Formula	Space group	System	Method	Remark	Result	expt.
Co2Cu	I4/mmm	-	PBEsol	doubtful	lattice parameter c 4.994 Å	-
PbRuO4	P-421m	-1% biaxial strain in the (100) plane	PBEsol	-	lattice parameter c 6.579 Å; ρ 8.375 g/cm3; nearest-neighbor distance averaged over all atoms 1.967 Å; distance from ruthenium to the closest atom in its first coordination shell 1.921 Å; longest Ru–neighbour distance in the first coordination sphere 1.988 Å; out-of-plane strain ε$_⊥$ for the (100) orientation 1.416 %	-
Ti$_2$CN	P4/mmm, tetragonal	+0.8% uniaxial strain along [100]	PBEsol	-	lattice parameter c 4.244 Å; ρ 5.251 g/cm3; nearest-neighbor distance averaged over all atoms 2.122 Å; distance from titanium to the closest atom in its first coordination shell 2.122 Å; longest Ti–neighbour distance in the first coordination sphere 2.130 Å; avg. transverse strain ε$_T$ -0.164 %	-
α-Si$_3$N$_4$	-	-1.6% biaxial strain in the (10-10) plane	PBE	-	lattice parameter c 5.569 Å; ρ 3.186 g/cm3; nearest-neighbor distance averaged over all atoms 1.727 Å; distance from silicon to the closest atom in its first coordination shell 1.716 Å; longest Si–neighbour distance in the first coordination sphere 1.751 Å; out-of-plane strain ε$_⊥$ for the (10$\bar{1}$0) orientation 1.045 %	unstrained Si3N4 (α, P31c): a = 7.748, c = 5.618 Å (298 K), density = 3.19 g/cm³
AlBNAs	P$\bar{6}$m2, hexagonal	-2% uniaxial strain along [11-20]	PBE+D3(BJ)	-	lattice parameter c 6.485 Å; ρ 3.577 g/cm3; nearest-neighbor distance averaged over all atoms 1.865 Å; distance from boron to the closest atom in its first coordination shell 1.865 Å; longest B–neighbour distance in the first coordination sphere 1.877 Å; avg. transverse strain ε$_T$ 0.386 %	-
CaZn$_2$P$_2$	P$\bar{3}$m1, trigonal	+3% biaxial strain in the (10-10) plane	PBEsol	-	lattice parameter c 6.937 Å; ρ 3.990 g/cm3; nearest-neighbor distance averaged over all atoms 2.508 Å; distance from phosphorus to the closest atom in its first coordination shell 2.403 Å; longest P–neighbour distance in the first coordination sphere 2.542 Å; out-of-plane strain ε$_⊥$ for the (10$\bar{1}$0) orientation -1.442 %	unstrained CaZn2P2 (CaAl2Si2 type, P-3m1): a = 4.038, c = 6.836 Å (X-ray diffraction)
La$_2$FeAlO$_6$	R$\bar{3}$, rhombohedral	+2.4% uniaxial strain along [1-100]	PBEsol	doubtful: the cells may be in different spin or electronic states, so their differences needn't come from the stated change	lattice parameter c 13.19 Å; ρ 6.586 g/cm3; nearest-neighbor distance averaged over all atoms 2.016 Å; distance from oxygen to the closest atom in its first coordination shell 1.895 Å; longest O–neighbour distance in the first coordination sphere 2.039 Å; avg. transverse strain ε$_T$ 1.040 %	-
ScAlN2	P4/mmm	+0.8% biaxial strain in the (100) plane	PBEsol	-	lattice parameter c 4.344 Å; ρ 4.132 g/cm3; nearest-neighbor distance averaged over all atoms 2.150 Å; distance from scandium to the closest atom in its first coordination shell 2.150 Å; longest Sc–neighbour distance in the first coordination sphere 2.172 Å; out-of-plane strain ε$_⊥$ for the (100) orientation -0.312 %	-
TiTaO$_4$	I$\bar{4}$m2, tetragonal	+2% uniaxial strain along [100]	PBE	-	lattice parameter c 9.779 Å; ρ 6.379 g/cm3; nearest-neighbor distance averaged over all atoms 1.994 Å; distance from oxygen to the closest atom in its first coordination shell 1.975 Å; longest O–neighbour distance in the first coordination sphere 2.126 Å; avg. transverse strain ε$_T$ -1.061 %	-
barium monoferrite (BaFe$_2$S$_4$)	-	-2% uniaxial strain along [100]	PBE	-	lattice parameter c 5.218 Å; ρ 4.019 g/cm3; nearest-neighbor distance averaged over all atoms 2.358 Å; distance from sulfur to the closest atom in its first coordination shell 2.201 Å; longest S–neighbour distance in the first coordination sphere 2.205 Å; avg. transverse strain ε$_T$ 0.705 %	unstrained BaFe2S4 (β, I4/m): a = 7.678, c = 5.292 Å
W$_7$Nb	P$\bar{4}$m2, tetragonal	-0.8% uniaxial strain along [100]	PBEsol	-	lattice parameter c 5.047 Å; ρ 17.86 g/cm3; nearest-neighbor distance averaged over all atoms 2.590 Å; distance from tungsten to the closest atom in its first coordination shell 2.506 Å; longest W–neighbour distance in the first coordination sphere 3.107 Å; avg. transverse strain ε$_T$ 0.173 %	-
Li2NbBiO6	R-3	-1% biaxial strain in the (11-20) plane	PBEsol	-	lattice parameter c 14.16 Å; ρ 6.186 g/cm3; nearest-neighbor distance averaged over all atoms 1.954 Å; distance from oxygen to the closest atom in its first coordination shell 1.931 Å; longest O–neighbour distance in the first coordination sphere 2.103 Å; out-of-plane strain ε$_⊥$ for the (11$\bar{2}$0) orientation 0.671 %	-
WMoN2	P3m1	+2% biaxial strain in the (10-10) plane	PBE	-	lattice parameter c 6.486 Å; ρ 10.57 g/cm3; nearest-neighbor distance averaged over all atoms 2.032 Å; distance from molybdenum to the closest atom in its first coordination shell 2.044 Å; longest Mo–neighbour distance in the first coordination sphere 2.086 Å; out-of-plane strain ε$_⊥$ for the (10$\bar{1}$0) orientation -2.252 %	-
MoRe$_2$O$_9$	P4/mmm, tetragonal	-1% biaxial strain in the (100) plane	PBEsol	-	lattice parameter c 11.22 Å; ρ 6.424 g/cm3; nearest-neighbor distance averaged over all atoms 1.865 Å; distance from molybdenum to the closest atom in its first coordination shell 1.867 Å; longest Mo–neighbour distance in the first coordination sphere 1.894 Å; out-of-plane strain ε$_⊥$ for the (100) orientation 0.176 %	-
Au$_6$BSi$_2$	P$\bar{6}$2m, hexagonal	-	PBEsol	doubtful	lattice parameter c 2.771 Å	-
delta2-MoN	-	-2.4% biaxial strain in the (10-10) plane	PBEsol	-	lattice parameter c 5.515 Å; ρ 9.602 g/cm3; nearest-neighbor distance averaged over all atoms 2.132 Å; distance from molybdenum to the closest atom in its first coordination shell 2.132 Å; longest Mo–neighbour distance in the first coordination sphere 2.140 Å; out-of-plane strain ε$_⊥$ for the (10$\bar{1}$0) orientation 1.914 %	unstrained MoN (hexagonal): density = 9.18 g/cm³ (theoretical (full) density)
GdScTe$_2$	R$\bar{3}$m, rhombohedral	-0.8% uniaxial strain along [1-100]	PBEsol	-	lattice parameter c 20.78 Å; ρ 7.120 g/cm3; nearest-neighbor distance averaged over all atoms 2.950 Å; distance from gadolinium to the closest atom in its first coordination shell 3.061 Å; longest Gd–neighbour distance in the first coordination sphere 3.064 Å; avg. transverse strain ε$_T$ 0.308 %	-
PbGe$_2$C	R3m, rhombohedral	+1.6% biaxial strain in the (11-20) plane	PBEsol	-	lattice parameter c 19.42 Å; ρ 7.164 g/cm3; nearest-neighbor distance averaged over all atoms 2.188 Å; distance from carbon to the closest atom in its first coordination shell 1.979 Å; longest C–neighbour distance in the first coordination sphere 1.979 Å; out-of-plane strain ε$_⊥$ for the (11$\bar{2}$0) orientation -0.846 %	-
Zr$_2$InS$_3$	P$\bar{3}$m1, trigonal	-0.8% biaxial strain in the (10-10) plane	PBE	-	lattice parameter c 11.24 Å; ρ 4.991 g/cm3; nearest-neighbor distance averaged over all atoms 2.713 Å; distance from indium to the closest atom in its first coordination shell 3.384 Å; longest In–neighbour distance in the first coordination sphere 3.679 Å; out-of-plane strain ε$_⊥$ for the (10$\bar{1}$0) orientation 0.468 %	-
NiPd	P$\bar{3}$m1, trigonal	-1% uniaxial strain along [11-20]	PBE	-	lattice parameter c 12.87 Å; ρ 10.33 g/cm3; nearest-neighbor distance averaged over all atoms 2.551 Å; distance from palladium to the closest atom in its first coordination shell 2.632 Å; longest Pd–neighbour distance in the first coordination sphere 2.840 Å; avg. transverse strain ε$_T$ 0.326 %	-
RhCo$_4$Ag	P$\bar{6}$, hexagonal	+1.5% biaxial strain in the (10-10) plane	PBE	-	lattice parameter c 4.250 Å; ρ 9.544 g/cm3; nearest-neighbor distance averaged over all atoms 2.541 Å; distance from rhodium to the closest atom in its first coordination shell 2.594 Å; longest Rh–neighbour distance in the first coordination sphere 2.681 Å; out-of-plane strain ε$_⊥$ for the (10$\bar{1}$0) orientation -1.295 %	-
ordered SrZr$_{0.5}$Ti$_{0.5}$O$_3$	I4/m, tetragonal	+1.5% biaxial strain in the (100) plane	PBEsol	-	lattice parameter c 8.206 Å; ρ 5.241 g/cm3; nearest-neighbor distance averaged over all atoms 2.110 Å; distance from zirconium to the closest atom in its first coordination shell 2.081 Å; longest Zr–neighbour distance in the first coordination sphere 2.104 Å; out-of-plane strain ε$_⊥$ for the (100) orientation -1.098 %	-
NbTe4W	No. 187	under uniaxial strain of -2% in the [11-20] direction	rev-vdW-DF2	-	lattice parameter c 13.99 Å; ρ 8.449 g/cm3; nearest-neighbor distance averaged over all atoms 2.763 Å; distance from niobium to the closest atom in its first coordination shell 2.787 Å; longest Nb–neighbour distance in the first coordination sphere 2.800 Å; avg. transverse strain ε$_T$ 0.621 %	-
Mo3ReS8	No. 187	under uniaxial strain of -1% in the [11-20] direction	PBE+D3(BJ)	-	lattice parameter c 24.03 Å; ρ 5.950 g/cm3; nearest-neighbor distance averaged over all atoms 2.395 Å; distance from sulfur to the closest atom in its first coordination shell 2.393 Å; longest S–neighbour distance in the first coordination sphere 2.402 Å; avg. transverse strain ε$_T$ 0.174 %	-
ordered In$_{0.5}$Ga$_{0.5}$N	P3m1, trigonal	+1% biaxial strain in the (10-10) plane	PBE	-	lattice parameter c 5.617 Å; ρ 6.266 g/cm3; nearest-neighbor distance averaged over all atoms 2.024 Å; distance from gallium to the closest atom in its first coordination shell 1.957 Å; longest Ga–neighbour distance in the first coordination sphere 2.063 Å; out-of-plane strain ε$_⊥$ for the (10$\bar{1}$0) orientation -0.726 %	-
InGa5N6	P31m	-2% biaxial strain in the (10-10) plane	PBEsol	-	lattice parameter c 5.159 Å; ρ 6.491 g/cm3; nearest-neighbor distance averaged over all atoms 1.939 Å; distance from gallium to the closest atom in its first coordination shell 1.908 Å; longest Ga–neighbour distance in the first coordination sphere 1.967 Å; out-of-plane strain ε$_⊥$ for the (10$\bar{1}$0) orientation 1.520 %	-
Na$_2$Zn$_2$CSe	P4mm, tetragonal	+2.4% uniaxial strain along [001]	PBEsol	doubtful	lattice parameter c 7.218 Å; longest Na–neighbour distance in the first coordination sphere 3.091 Å	-
Bi4P2Te5Se	P3m1	+1% biaxial strain in the (10-10) plane	PBEsol	-	lattice parameter c 23.14 Å; ρ 7.622 g/cm3; nearest-neighbor distance averaged over all atoms 2.920 Å; distance from phosphorus to the closest atom in its first coordination shell 2.761 Å; longest P–neighbour distance in the first coordination sphere 2.893 Å; out-of-plane strain ε$_⊥$ for the (10$\bar{1}$0) orientation -0.804 %	-
Pb$_2$GeSe$_3$	P$\bar{3}$m1, trigonal	+1% biaxial strain in the (10-10) plane	PBEsol	-	lattice parameter c 10.42 Å; ρ 7.658 g/cm3; nearest-neighbor distance averaged over all atoms 2.929 Å; distance from germanium to the closest atom in its first coordination shell 2.827 Å; longest Ge–neighbour distance in the first coordination sphere 2.844 Å; out-of-plane strain ε$_⊥$ for the (10$\bar{1}$0) orientation -0.880 %	-
Mo2CuNiAl8	P4/mmm	-2.4% biaxial strain in the (100) plane	PBEsol	-	lattice parameter c 5.386 Å; ρ 4.383 g/cm3; nearest-neighbor distance averaged over all atoms 2.526 Å; distance from aluminum to the closest atom in its first coordination shell 2.516 Å; longest Al–neighbour distance in the first coordination sphere 3.169 Å; out-of-plane strain ε$_⊥$ for the (100) orientation 2.513 %	-
33R-SiC	-	-0.5% uniaxial strain along [1-100]	PBE	-	lattice parameter c 83.56 Å; ρ 3.182 g/cm3; nearest-neighbor distance averaged over all atoms 1.890 Å; distance from carbon to the closest atom in its first coordination shell 1.889 Å; longest C–neighbour distance in the first coordination sphere 1.903 Å; avg. transverse strain ε$_T$ 0.072 %	unstrained SiC (33R, R3m): a = 3.073, c = 82.94 Å; unstrained SiC (phase not stated): density = 3.18 g/cm³ (fibre)
tetragonal BaTiO$_3$	-	+1% uniaxial strain along [100]	r2SCAN	-	lattice parameter c 4.091 Å; ρ 5.952 g/cm3; nearest-neighbor distance averaged over all atoms 2.088 Å; longest O–neighbour distance in the first coordination sphere 2.012 Å; avg. transverse strain ε$_T$ -0.349 %	unstrained BaTiO3 (tetragonal, P4mm): c = 4.036 Å (293 K), density = 6.02 g/cm³ (calculated from crystal structure)